Computed values

HgZn2Te3 in P3m1, #156 / M11-L / electron band mass 0.15 m_0
Ca3S2Se in P-3m1, #164, -3.6% biaxial strain in the (10-10) plane, other dimensions held / HLE16 / calculated E_g (direct) 3.531 eV
Li2TiF6 in P-31m, #162, +2.25% shear strain between [0001] and [1-100] / rev-vdW-DF2 / elastic strain energy 0.718 meV per atom / shear stress component 0.992 GPa
In3Al4P7 in R3m, on the lattice of In3Al4As7 / HSE12s+SOC / calculated E_g (direct) 1.828 eV
Cu3BiTe4 in C2/m, #12 / DFT-r2SCAN / density of states within about 0.2 eV of the Fermi energy 0.386 states/eV per atom
MoIn2SbO8 in Cmmm, #65 / DFT-r2SCAN (remark: not the ground state) / V/N 12.2 A^3/atom
MnCo2AuN in P4/mmm, #123, on the lattice of MnCo2CuN / PET-OMat-S (machine-learned potential) / min. optical phonon freq. at Γ (imag. as negative) 130.5 cm^-1
NaLiSc2Te4 in I-4, #82 / DFT-PBEsol / V/N 35.2 A^3/atom
LaRuCoB2 in I-4m2, #119 / DFT-r2SCAN / density of states within about 0.2 eV of the Fermi energy 0.289 states/eV per atom / polarization-averaged intraband plasma energy 2.750 eV / Drude ħω_p (ab-plane component) 2.792 eV / ω_p ∥ c 2.664 eV / (ρλ)_avg over directions 29.11 10⁻¹⁶ Ω m² / ρ_0λ within the basal plane 27.96 10⁻¹⁶ Ω m²
Ga2AlPSb2 in P3m1, #156 / DFT-PBEsol / G_VRH 34.99 GPa / Young's modulus (Voigt–Reuss–Hill average) 88.08 GPa / elastic constant C11 113.3 GPa / elastic constant C12 37.56 GPa / elastic constant C13 30.69 GPa / elastic constant C33 122.7 GPa
CaZn4O5 in C2/m, #12 / rigid-ion Morse (force field) / incompressibility 143 GPa
Zn2HfO4 in Pbam, #55 / PET-MAD-S 1.6 (machine-learned potential) (remark: without LO-TO splitting) / highest optical phonon frequency at Γ 709 cm^-1